{"formula": "TiGeO4", "sg": "Immm", "xc": "r2SCAN+rVV10", "remark": "doubtful: it includes the strain energy of another functional's geometry", "mixing enthalpy with respect to I4/mmm TiO2 and I4/mmm GeO2 [meV per atom]": -5.377}